Formula; Functional; Shortest Ir-Ir distance [Å]
Σ5 (670)/(9-20)[001] asymmetric tilt grain boundary in fcc Ir; r²SCAN; 2.42